DFT results

compound	space group	method	remark	direct absorption edge (α = 1 μm⁻¹) [eV]	calculated E$_{onset}$ − E$_g$ [eV]	direct absorption edge (α = 10 μm⁻¹) [eV]	absorption coefficient at 589 nm from direct transitions [per μm]	ideal solar cell efficiency for a 0.5 μm thick absorber with direct absorption only [%]
Rb3PrAc2Se6	C2/m	r²SCAN+rVV10 shifted to the HSE06 gap	4f levels left out	3.34	0.29	3.48	0.00	2.1
Tl$_2$SrThCl$_8$	Pmmm, #47	r²SCAN+rVV10 shifted to the HSE06 gap	-	4.48	0.19	5.12	0.00	0.0
Rb5KI6	C2/m	r²SCAN shifted to the HSE06 gap + spin-orbit coupling	-	4.71	0.09	5.60	0.00	0.0
RbAsSeO6	P312	r²SCAN shifted to the HSE06 gap	-	5.19	0.39	5.58	0.00	0.0
Cs$_2$K$_4$Be$_2$O$_5$	C2/m, #12	r²SCAN shifted to the HSE06 gap	-	4.61	0.46	5.30	0.00	0.0
C4H5GdN2O7S	P21/c	r²SCAN+rVV10 shifted to the HSE06 gap	-	4.83	0.00	5.10	0.00	0.0
Gd$_2$O$_2$IBr	P4mm, #99	r²SCAN+rVV10 shifted to the HSE06 gap	-	4.81	0.28	5.52	0.00	0.0
Ba$_3$As$_2$S$_7$	C2/c, #15	r²SCAN+rVV10 shifted to the HSE06 gap	-	3.04	0.04	3.53	0.00	4.1
MgSc2V2O8	C2	r²SCAN+U shifted to the HSE06 gap	-	2.94	0.17	5.01	0.00	4.7
Li$_2$Zr(PO$_4$)$_2$	P$\bar{3}$, #147	r²SCAN shifted to the HSE06 gap	-	5.71	0.06	5.93	0.00	0.0
Cr(Se2O5)(HSeO3)	Pnma	r²SCAN+U shifted to the HSE06 gap	-	4.85	0.21	5.40	0.00	0.0
Li$_4$I$_2$BrCl	Pmn2$_1$, #31	r²SCAN+rVV10 shifted to the HSE06 gap	-	5.70	0.27	6.42	0.00	0.0